Computed values

crystal & space group & theory & ħω_p [eV] & root-mean-square Fermi velocity [×10⁵ m/s] & resistivity–mean free path product (ρλ) [×10⁻¹⁶ Ω m²] & lowest plasma frequency ω_p [eV] & maximum Drude plasma frequency [eV] & ρλ along the most favorable axis [×10⁻¹⁶ Ω m²] \\
\hline
Au3GaMg4 & No. 123 & r²SCAN & 8.26 & 12.9 & 9.61 & 7.97 & 8.40 & 9.28 \\